DFT results

PBE0-D3(BJ)/SMD//B3LYP-D4 run on aqueous oxidation of the Si-Si bond of SiH(GeH3)2-SiH3 (a cluster model of SiGe) by HO2⁻, 3 additional explicit water molecules, 1 M etchant, stepwise oxidation, alternative to the lowest pathway found (remark: this method missed its lab check) finished: Gibbs energy barrier at 25 °C (largest rise from the reactants or any minimum reached first) = 51.9 kJ/mol
DLPNO-CCSD(T)/CBS//B3LYP-D4 plus ωB97M-V/SMD solvation run on wet-etch step in which HCl in water breaks the Ga-P bond of the GaP cluster model Ga(OH)₂(H₂O)-PH₂, with 3 extra waters treated explicitly, 1 mol L⁻¹ preassembled etchant, metal first coordinates the incoming group (remark: this method missed its lab check; the metal has fewer neighbors than in many solids, so may react far more easily than its film; the metal may hold too few waters; ωB97M-V's barriers on metals are below measured ones) finished: Gibbs energy barrier at 25 °C (largest rise from the reactants or any minimum reached first) = 74.4 kJ/mol, log10 of the Eyring rate per bond in s⁻¹ (25 °C, 1 mol/L of preassociated etchant) = -0.2